Within DFT-PBE, hexagonal TaNb<sub>2</sub>P<sub>3</sub> (space group P-6m2, hexagonal) is found to have an elastic constant C44 of 187.7 GPa.
Within DFT-PBE, orthorhombic Ag<sub>5</sub>CuSn<sub>2</sub> (space group Pmm2, orthorhombic) (+1% [010] uniaxial strain) is found to have a density of states within about 0.2 eV of the Fermi level of 0.286 states/eV per atom, an energy relative to the unstrained cell of 0.290 meV/atom and a uniaxial stress, positive in tension of 0.601 GPa.